1. an extra Ni atom in amorphous As2Se3, charge +3, mean over cells' lowest sites: r²SCAN (remark: a learned potential made the glass; charge or spin leaves the guest in some cells; the guest binds to a flaw of the glass in some cells) net Bader charge of Ni 0.56 e, net spin moment 1 μ_B
2. tungsten [Pm-3n], migration of the nickel interstitial: r²SCAN net Bader charge of the Ni atom in the transition state -0.81 e, magnetic moment of Ni at the transition state 0 μ_B, V$_{rel}$ (saddle point) 15.1 Å³, d$_{min}$(Ni-W) at the TS 2.09 Å
3. molybdenum monocarbide [P-6m2], carbon-site nickel: r²SCAN Ni Bader charge -0.42 e, local magnetic moment on Ni 0 μ_B, relaxation volume ΔV$_{rel}$ 8.3 Å³, shortest nickel-molybdenum distance 2.31 Å, shortest nickel-carbon distance 2.81 Å